DFT results

PBEsol predicts that Cd2Hf3O8 (C2/m) has a heat of formation of -2.79 eV atom⁻¹.

r2SCAN+rVV10 predicts that orthorhombic Mo2W3Ta3 (Immm) (remark: doubtful: it includes the strain energy of another functional's geometry) has a heat of formation of -0.12 eV atom⁻¹.

PBE+U gives SrCuV2F11 (I4/m) a heat of formation of -2.94 eV atom⁻¹.

r2SCAN+rVV10 gives Ag3NbP2Cl2 (Fmm2) a heat of formation of -0.26 eV atom⁻¹.

LDA predicts that orthorhombic AlInS2 (Ima2) (remark: doubtful: it includes the strain energy of another functional's geometry) has a heat of formation of -0.89 eV atom⁻¹.

SCAN predicts that rhombohedral SbAl2B2As5 (R3m) (remark: doubtful: it includes the strain energy of another functional's geometry) has a heat of formation of 0.08 eV atom⁻¹.

PBEsol predicts that monoclinic Sn2CuNi (P2_1/m) has a heat of formation of -0.13 eV atom⁻¹.

PBEsol gives tetragonal BiBaSe2F (P4/nmm) a heat of formation of -1.76 eV atom⁻¹.

SOGGA gives tetragonal Cu3Pt2Co2 (I4mm) (remark: doubtful: it includes the strain energy of another functional's geometry) a heat of formation of 0.02 eV atom⁻¹.

PBEsol gives rhombohedral Al3Ga4PAs6 (R3m) a heat of formation of -0.38 eV atom⁻¹.

TPSS gives trigonal Hf2CaBa3Se8 (P-3m1) (remark: doubtful: it includes the strain energy of another functional's geometry) a heat of formation of -1.68 eV atom⁻¹.

BEEF-vdW gives Cd2NiC10N4O8H14Cl4 (P-1) a heat of formation of -0.61 eV atom⁻¹.

SCAN predicts that hexagonal strontium hydride (P6_3/mmc) has a heat of formation of -0.62 eV atom⁻¹. Experiment gives SrH2 (orthorhombic, Pnma) a formation enthalpy of -180 kJ/mol.

AM05 predicts that tetragonal CdAu2GeS4 (I-42m) has a heat of formation of -0.15 eV atom⁻¹.

r2SCAN gives orthorhombic Ga2Co2Sr (Fddd) a heat of formation of -0.14 eV atom⁻¹.

PBEsol predicts that trigonal Sn4Pt6Pd (P3m1) has a heat of formation of -0.38 eV atom⁻¹.

HSE06 gives rhombohedral VTi3S6 (R-3) (remark: doubtful: it includes the strain energy of another functional's geometry) a heat of formation of -1.52 eV atom⁻¹.

PBEsol gives trigonal RuNaS2 (P-3m1) a heat of formation of -0.64 eV atom⁻¹.

PET-MAD-S 1.6 (machine-learned potential) predicts that tetragonal Ag2Cs3Cl3IBr (I-4m2) has a heat of formation of -1.52 eV atom⁻¹.

PET-OMAD-S (machine-learned potential) gives trigonal Bi2Ti3ScP2 (P-3m1) (ordered, space group P3m1, 2% unlike pairs) (remark: doubtful: a label or description may not fit the structure that was computed) a heat of formation of -0.92 eV atom⁻¹.

LDA gives tetragonal In2PBi (I-42d) (remark: doubtful: it includes the strain energy of another functional's geometry) a heat of formation of -0.05 eV atom⁻¹.

PBEsol predicts that trigonal AlIn2Sb2As (P3m1) has a heat of formation of -0.12 eV atom⁻¹.

MACE-MPA-0 (machine-learned potential) gives AgGa6Sn (Amm2) a heat of formation of 0.03 eV atom⁻¹.

PBEsol predicts that tetragonal Ba5P2OSe (P4/mmm) has a heat of formation of -1.55 eV atom⁻¹.

HSE06 predicts that hexagonal Sn2FeNb6 (P-62m) has a heat of formation of 0.00 eV atom⁻¹.

optB88-vdW predicts that triclinic C16H15 (P-1) (remark: doubtful: it includes the strain energy of another functional's geometry) has a heat of formation of -0.09 eV atom⁻¹.

SevenNet-l3i5 (machine-learned potential) gives ZnRhCl6 (R-3) a heat of formation of -0.65 eV atom⁻¹.

SevenNet-0 (machine-learned potential) gives tetragonal CuW6Ta (P4/mmm) a heat of formation of 0.05 eV atom⁻¹.

LDA gives tetragonal AlNiFe2C (P4/mmm) a heat of formation of -0.29 eV atom⁻¹.

PET-OMat-S (machine-learned potential) predicts that trigonal SnCsSbBr6 (P312) has a heat of formation of -1.12 eV atom⁻¹.

PBEsol gives hexagonal GaZnGd (P6_3/mmc) a heat of formation of -0.59 eV atom⁻¹.

HSE06 predicts that trigonal NbAlHfN3 (P3m1) (remark: doubtful: it includes the strain energy of another functional's geometry) has a heat of formation of -1.29 eV atom⁻¹.